Calculations on the (0001) surface plane of β-Si3N4 [P6_3/m, No. 176] (7.3 Å thick film) with r2SCAN yield an EA of 3.55 eV. Measurements on Si3N4 (amorphous) find an electron affinity of 2.1 eV.

Calculations on a two-dimensional structure of Mo2SSe3 [P2/m, No. 10] (layer count 1) with LAK (remark: doubtful) yield an EA of 3.68 eV.

With LDA, we obtain for the (100) surface plane of Al5NP4 [Imm2, No. 44] (7.5 Å thick film) an EA of 4.40 eV.

Calculations on the (110) surface of zinc-blende AlP [F-43m] (9.7 Å film) with LDA yield an EA of 4.84 eV.

With PBEsol, we obtain for the (110) surface of GaAlAs2 [Pmn21] (3.6 Å film) an EA of 4.77 eV.

Calculations on the (11-20) surface of GaAlN2 [P3m1] (9.5 Å film) with PBEsol yield an EA of 3.67 eV.

Calculations on the (110) surface of zinc-blende GaP [F-43m] (7.7 Å film) with MS2 yield an EA of 4.19 eV. Measurements on the (110) surface of GaP (F-43m) find an electron affinity of 3.45 eV (single crystal, (110) face, cleaved surface, approximate preliminary value, photoemission).

Calculations on the (010) surface of In5NP3As [Imm2] (6.1 Å film) with HSE06 yield an EA of 4.46 eV.

With LDA, we obtain for the (11-20) surface plane of B2AsSb [R3m, No. 160] (7.1 Å thick film) an EA of 4.83 eV.

With PBE, we obtain for neutral V_Te (site 3 of 6) in a sheet of ScBiSb2Te6 (cell size N_atoms = 20) (remark: doubtful) an EA of 4.40 eV.

With LDA, we obtain for the (001) surface of rutile HfO2 [P42/mnm] (8.0 Å film) an EA of 2.39 eV. Experimentally, HfO2 (phase not stated) has an electron affinity of 2.5 eV.

Calculations on the (11-20) surface of LiAgCl2 [R3m] (4.0 Å film) with PBEsol yield an EA of 3.03 eV.

Calculations on the (110) surface plane of GeSiO4 [C222_1, No. 20] (10.0 Å thick film) with PBEsol yield an EA of 4.32 eV.

With LDA, we obtain for the (100) surface of BiPO4 [Cmcm] (10.5 Å film) an EA of 4.72 eV.

With r2SCAN, we obtain for the (100) surface plane of LaTi2TaO8 [I-4m2, No. 119] (10.6 Å thick film) an EA of 3.85 eV.

With HSE03, we obtain for the (11-20) surface of TiSiC2 [P3m1] (8.1 Å film) an EA of 3.04 eV.

With optB88-vdW, we obtain for the (11-20) surface plane of ferroelectric LiNbO3 [R3c, No. 161] (7.7 Å thick film) an EA of 4.50 eV. Experiment gives LiNbO3 (R3c) an electron affinity of 1.5 eV.

With PBEsol, we obtain for the (100) surface of In2BAs3 [Imm2] (9.8 Å film) an EA of 4.16 eV.

Calculations on the (110) surface of Mg2Si [Fm-3m] (11.2 Å film) with HSE06@PBE yield an EA of 3.50 eV.

Calculations on the (100) surface plane of ZnSiO3 [C2/m, No. 12] (11.8 Å thick film) with PBEsol+D3(BJ) yield an EA of 4.90 eV.

With RPBE, we obtain for the (110) surface of ZnTe [F-43m] (17.2 Å film) an EA of 3.20 eV. As measured, ZnTe (F-43m) has an electron affinity of 3.5 eV (300 K).

With rSCAN, we obtain for a two-dimensional structure of ZrSSe [P3m1, No. 156] (2-layer) (remark: doubtful) an EA of 5.24 eV.

Calculations on a sheet of MgCdCl4 [C2/m] (1 layer) with optB86b-vdW yield an EA of 3.85 eV.

Calculations on the (100) surface plane of rutile GeO2 [P4_2/mnm, No. 136] (8.8 Å thick film) with PBE yield an EA of 6.48 eV.